Calculated properties

bare monoclinic HfO2(-111), surface Hf atom (bonded to 6 O, and to N of the adsorbate; 0.9 Å below the adsorbate-free surface's top heavy atom; one of 3 alike) beside the adsorbed product of the step Zr(NMe2)4 → Zr(NMe2)3* + NMe2*, coverage 0.76 per nm² by r²SCAN on r²SCAN+rVV10 geometries (remark: the product may have lower forms) => Bader charge of Hf (ground state) 2.61 e, Bader charge of Hf (with the core hole, counting its charge) 2.72 e, range of the initial-state Hf 4f7/2 shifts over the like atoms (highest less lowest) 0.28 eV